La$_{6}$Mg$_{2}$P$_{3}$S$_{4}$ (#166) was studied in r2SCAN+rVV10, for the best-conducting or the mean polarisation, where its lowest plasmon energy for the electric field along the most conductive direction or averaged over directions equals 1.84 eV.

Within r²SCAN, Dy$_{2}$Pd$_{2}$Pb (#127) is found to have an intrinsic resistivity at 300 K of 27 micro-ohm cm.

BaSe$_{3}$ (#113) was studied in r2SCAN+rVV10, where its modulus of rigidity (G) equals 23 GPa and its modulus of elasticity equals 58 GPa.

InSbSi$_{2}$Se$_{6}$ (#163) was studied in a symmetry test for polarity (on r2SCAN+rVV10's structure), where its intrinsic coercive field equals 0 MV/cm.